Q: What does DD-PBE0 on HSE06 geometries give for aluminum-site sodium in 2H-aluminium nitride (charge -1, spin 1/2, about Cs symmetry, nucleus: Al with 4 N at 1.81 to 1.91 Å, 5.12 Å from the atom with the most spin, mean of 2 alike)?
A: The quadrupole coupling eQVzz/h of ²⁷Al is -7.28 MHz and the net spin on the atom (in its Voronoi cell) is 0.000 electrons.